Simulation summary

Q: What does r2SCANh give for CdSn3GeTe4Se in P3m1?
A: The magnetic moment per atom is 0.00 μ_B/atom.